Simulation summary

| formula | space group | theory | result |
|---|---|---|---|
| lutetium cobalt silicide LuCoSi | P4/nmm, No. 129 | DFT-PBEsol | density 9.154 g/cm³; mean distance to the nearest neighbour 2.481 Å; lattice constant a 3.830 Å; lattice constant c 6.479 Å; mean distance from the Lu site to its 8 nearest neighbours 2.836 Å |
| AgHg2AlSe2S2 | Cm, No. 8 | DFT-r2SCAN | density 6.217 g/cm³; mean distance to the nearest neighbour 2.436 Å; lattice constant a 15.11 Å; lattice constant b 4.065 Å; lattice constant c 7.141 Å; β of the conventional cell 112.6 ° |
| CSi3Ge4 | P3m1, No. 156 | DFT-r2SCAN | density 4.230 g/cm³; mean distance to the nearest neighbour 2.225 Å; lattice constant a 3.759 Å; lattice constant c 12.41 Å; mean distance from the C site to its 4 nearest neighbours 2.169 Å |
| CaCd4Zn2 intermetallic | I4/mmm, No. 139 | DFT-r2SCAN | density 7.120 g/cm³; mean distance to the nearest neighbour 2.860 Å; lattice constant a 7.329 Å; lattice constant c 5.388 Å; mean distance from the Cd site to its 11 nearest neighbours 3.034 Å |